Computed values

compound; space group; case; method; remark; result
LiPbN; P4₂/mmc; at 3 gigapascals; PBE; -; DOS near EF (about ±0.2 eV) 0.245 states/eV per atom
RuPd2Pt3Si3; Amm2; on the lattice of RuPd2Ni3Si3; PBEsol; -; DOS near EF (about ±0.2 eV) 0.423 states/eV per atom
Mg₃CuS₄; P-6m2; -; PBEsol; doubtful; "DOS near EF (about ±0.2 eV) 0.365 states/eV per atom; largest atomic spin magnetic moment 0.365 Bohr magnetons"
RhCo; R-3m; -; r²SCAN; -; "DOS near EF (about ±0.2 eV) 1.031 states/eV per atom; average electron speed at the Fermi level 4.199 10⁵ m/s; spin polarization near the Fermi level -62.67 %; largest atomic spin magnetic moment 2.121 Bohr magnetons"
L12-ordered Au₃Cu; -; +2% strain along [001], no Poisson relaxation; WC; doubtful; DOS near EF (about ±0.2 eV) 0.335 states/eV per atom
TaWCN; R3m; -3% uniaxial deformation along [0001]; PBE; -; "DOS near EF (about ±0.2 eV) 0.338 states/eV per atom; average electron speed at the Fermi level 6.422 10⁵ m/s"
Li3Ag3Sn2; Pmm2; -3% biaxial strain in the (001) plane; r²SCAN; -; DOS near EF (about ±0.2 eV) 0.274 states/eV per atom
ScTaP2Cl2; P2/m; at 4 GPa; r²SCAN+SOC; -; DOS near EF (about ±0.2 eV) 0.379 states/eV per atom